crystal; space group; system; method; polaron stabilization energy [eV]; energy level below the conduction band minimum [eV]; lattice distortion energy [eV]
Sr2ZnMoO6; I4/m; self-trapped electron; r2SCAN; 0.37; 1.21; 0.84